Simulation summary

transition-state theory on HSE06-D3(BJ)//r2SCAN+rVV10 gives MoO2Br2 adsorbed on a full inhibitor layer of acetic acid (bound by AcOH + OH* → C2H3O2* + H2O; 3.4 per nm²), less one molecule per cell, on a-SiO2 (4.1 OH/nm²) (10 Pa gas pressure, 1.45 nm² cell) (remark: not checked against measurements; one patch of a glass that a learned potential made; the slab has a lower form; with estimated vibrations) a log10 θeq of the intact molecule at 400 °C, neglecting reactions of -6.8.